Simulation summary

- Ag2ZnPbTe4 (I-4): SevenNet-l3i5 (machine-learned potential) incompressibility 31 GPa
- tetragonal Ir2Sc3Zn (P4/mmm): PET-OMAD-S (machine-learned potential) incompressibility 124 GPa